Calculated properties

r2SCAN+rVV10 predicts that Cs3TbEr2S6 [C2/m, no. 12] has a me*[100] of 0.43 m_0, an electron effective mass me* along the b direction of 0.43 m_0 and a conduction-band effective mass normal to the (001) plane of 0.55 m_0.